Mg2HgZn2Se5 (I-4m2) | r2SCAN+D4+SOC | hole mass (harmonic mean over directions) 0.391 m_e
orthorhombic PbCdNa<sub>2</sub>S<sub>2</sub>Se<sub>2</sub> (Fmm2, No. 42) | GGA-PBEsol (remark: doubtful: the gap is so narrow that the bands may be inverted) | hole mass (harmonic mean over directions) 1.287 m_e
monoclinic TlRbK<sub>2</sub>I<sub>4</sub> (P2/m, No. 10) | GGA-PBEsol (remark: doubtful) | hole mass (harmonic mean over directions) 1.977 m_e
tetragonal ZnTl<sub>2</sub>SiTe<sub>4</sub> (I-42m, No. 121) | HSE | hole mass (harmonic mean over directions) 0.504 m_e
MgCd4ZnTe6 (P3m1) | GLLB-SC | hole mass (harmonic mean over directions) 0.280 m_e
cubic Cd<sub>4</sub>Te<sub>3</sub>Se (P-43m, No. 215) | GGA-PBEsol | hole mass (harmonic mean over directions) 0.121 m_e | shear modulus (Hill average) 14.19 GPa | Young's modulus (Hill average) 38.45 GPa | highest zone-centre vibration of the computed cell 165.6 cm⁻¹ | energy of mixing from CdTe and CdSe in the F-43m structure 10.30 meV/atom | Poisson's ratio (Hill average) 0.354
trigonal AsSeBr (P3m1, No. 156) | r2SCAN+D3(BJ) | hole mass (harmonic mean over directions) 0.717 m_e
hexagonal RbBrF<sub>2</sub> (P6<sub>3</sub>/mmc, No. 194) | GGA-PBEsol | hole mass (harmonic mean over directions) 2.689 m_e | elastic constant C11 21.10 GPa | elastic constant C12 11.63 GPa | elastic constant C13 13.03 GPa | elastic constant C33 23.19 GPa
rhombohedral HgMgNa<sub>2</sub>F<sub>6</sub> (R3, No. 146) | DFT-LDA | hole mass (harmonic mean over directions) 4.405 m_e | shear modulus (Hill average) 22.01 GPa | Young's modulus (Hill average) 59.71 GPa | elastic constant C11 110.6 GPa | elastic constant C12 66.03 GPa
tetragonal GaMg<sub>2</sub>AgO<sub>4</sub> (I-42m, No. 121) | vdW-DF-cx | hole mass (harmonic mean over directions) 2.232 m_e
orthorhombic HfLi<sub>2</sub>Rb<sub>2</sub>Se<sub>4</sub> (C222, No. 21) | r²SCAN | hole mass (harmonic mean over directions) 0.992 m_e | highest zone-centre vibration of the computed cell 409.1 cm⁻¹
rhombohedral Zn<sub>5</sub>S<sub>3</sub>Te<sub>2</sub> (R3m, No. 160) | GGA-PBEsol | hole mass (harmonic mean over directions) 0.241 m_e